First-principles data

With PBEsol, we obtain for W in fcc Cu (at the Σ3 (112)[1-10] STGB) (1.6 at/nm² of solute) (remark: the same calculation in r2SCAN missed its lab check) a min. E_seg, E(most stable segregation site) − E(most stable site in bulk Cu) of -0.22 eV.